First-principles data

SrLa5Ni2N6 [P4/nmm] was studied in DFT (r2SCAN) (remark: the magnetic order is undecided), where its magnetic moment equals 0.09 μB per atom.
NaRuO(PO₄) [C2/c, no. 15] was studied in DFT (r2SCAN), where its magnetic moment equals 0.00 μB per atom.